## CsLi3Ta3NbS12 (R-3)
MACE-MPA-0 (machine-learned potential) results
remark: doubtful: the cell and its end members may not have kept one structure
ΔH_mix relative to CsLi₃Ta₄S₁₂ (Im-3) and CsLi₃Nb₄S₁₂ (Im-3): 1.339 meV atom⁻¹

## CsLi3TaNb3S12 (R-3)
MACE-MPA-0 (machine-learned potential) results
remark: doubtful: the cell and its end members may not have kept one structure
ΔH_mix relative to CsLi₃Ta₄S₁₂ (Im-3) and CsLi₃Nb₄S₁₂ (Im-3): 1.328 meV atom⁻¹